Simulation summary

At the harmonic transition-state theory on rev-vdW-DF2 level, CH₃Cl* → CH₃* + Cl* on Ru(0001) (remark: this method missed its lab check on barriers) shows a log10(k_f/s⁻¹) at 200 °C of 7.1, a log10(k_f/s⁻¹) at 300 °C of 8.1, a log10(k_f/s⁻¹) at 400 °C of 8.8, a common logarithm of the rate constant of the back reaction in s⁻¹ per site, at 300 °C and unit coverages of -8.7 and a log10 of the reaction probability per incident gas molecule at 300 °C of -1.7.

At the harmonic transition-state theory on rev-vdW-DF2 level, the reaction Mo(C6H6)* + O* → Mo(cyclo[CCHCHCHCHCH])* + OH* on Mo(110) (remark: this method missed its lab check on barriers) shows a log10 of the forward rate constant in s⁻¹ at 200 °C, per site at unit coverages of -2.3, a log10 of the forward rate constant in s⁻¹ at 300 °C, per site at unit coverages of 0.4, a log10 of the forward rate constant in s⁻¹ at 400 °C, per site at unit coverages of 2.2 and a common logarithm of the rate constant of the back reaction in s⁻¹ per site, at 300 °C and unit coverages of 6.7.